First-principles data

According to B3LYP-D4/C-PCM with no outer waters, the monoanion [Fe(C10H12N2O8)(H2O)]⁻ in water solution (pentagonal bipyramidal, sextet, ligand bound by 2 amine N and 4 carboxyl O; ligand, in any protonation state: ethylenediaminetetraacetate) (remark: a ligand is largely a radical, so the oxidation state is only formal) has a Fe–O(carboxy) bond length, shortest of 1.985 Å, a maximum Fe–O(carboxyl) bond distance of 2.110 Å, a r(Fe–N_amine) of 2.347 Å and a Fe–O distance to the aqua ligand of 2.218 Å.